Calculated properties

B1 ThC(001) surface, 5.3 Å film / HSE06 (remark: doubtful: it includes the strain energy of another functional's geometry) / surface energy per unit area: 0.8 J/m²